Computed values

Compound & Symmetry & Case & Theory & Remark & Result \\
\hline
(001)Si/SiO2 structure (model no. 2) & - & Si atom (bonded to 1 H at 1.46 Å, 1 O at 1.66 Å and 2 Si at 2.37 to 2.38 Å; bonded to the added H; 2.6 Å into the Si from the interface) at a regular Si-Si bond with added H and Cl (charge 0; 1.0 Å into the Si from the interface) in a stack & HSE06 ΔSCF & atoms' shifts narrowly missed their lab check; one small model of the interface; the frozen core made Si's shifts 12% too large in test molecules & ΔE_B(Si 2p) referenced to the mean E_B inside the Si without the defect 1.01 eV \\
Al & Fm-3m & free-standing 1.2 nm thick (100) film, 6 atomic layers & PBEsol on rescaled r2SCAN geometries & not checked against measurements & energy per atom relative to the bulk crystal at 0 K 0.181 eV per atom; excess energy per unit nominal surface area at 0 K 1.08 J m⁻² \\